Nb4CrN5 in C2/m, #12 | PBE | mean distance from the Cr site to its 6 nearest neighbours: 2.112 Å
Hf2MoN3 in P-3m1, #164 | PBEsol | density: 12.63 g/cm³ | mean distance to the nearest neighbour: 2.201 Å | lattice constant a: 3.159 Å | lattice constant c: 7.528 Å | mean distance from the Hf site to its 6 nearest neighbours: 2.221 Å
Cd2ZnTe3 in I-4m2, -3% uniaxial strain along [001] | HSE06@PBE | calculated band gap: 1.60 eV
Fe8Co7Ni in P4/mmm, -3% biaxial strain in the (001) plane | PBE (remark: doubtful) | energy relative to the unstrained cell: 10.84 meV/atom
ferroelectric LiNbO3 in R3c | PBE (remark: doubtful: it includes the strain energy of another functional's geometry) | energy relative to the R-3c structure: -32.31 meV/atom
MgGa5P4 in R3m, #160 | RPBE | density of states within about 0.2 eV of the Fermi level: 0.287 states/eV per atom
Mg3SiGe2N6 in P31c, #159 | r2SCAN | mean electron mass: 0.21 m_e
ScGaN2 in P3m1, #156 | PW91 (remark: doubtful: it includes the strain energy of another functional's geometry) | energy of formation: -1.04 eV/atom
D022 NbAl3 in I4/mmm, #139, biaxially strained by +0.75% in the (001) plane | PBEsol (remark: without LO-TO splitting) | top optical phonon: 349 cm-1
Li8TaO6 in R-3 | PBE | density: 4.156 g/cm³ | mean distance to the nearest neighbour: 1.936 Å | lattice constant a: 5.450 Å | lattice constant c: 15.49 Å | mean distance from the Ta site to its 6 nearest neighbours: 2.092 Å
NaAlH4 in I4_1/a, #88 | HSE06@PBE | calculated smallest direct gap: 5.884 eV
TaVTe8 in P422, #89, +3.6% (110) biaxial strain, out-of-plane dimension fixed | PBE | mean distance to the nearest neighbour: 2.876 Å | shortest distance from Te to its first shell of neighbours: 2.872 Å | longest distance from Te to its first shell of neighbours: 3.239 Å
ZnFe2Se4 in Fd-3m, #227 | PET-OMat-S (machine-learned potential) (remark: not the ground state) | lowest optical phonon at the zone centre (negative if imaginary): -29.71 cm⁻¹
HfZrTi2W8 in P3m1, #156, biaxially strained by -2.4% in the (0001) plane | PBE | strain normal to the (0001) plane: 2.279 %
Ti2HfMoC4 in P2/m, +2.4% uniaxial strain along [001] | PET-OMat-S (machine-learned potential) | volume: 10.9 Å³/atom
CrRuCl3Br3 in R3, #146 | r2SCAN+rVV10 (remark: doubtful: it includes the strain energy of another functional's geometry) | energy of formation: -1.05 eV/atom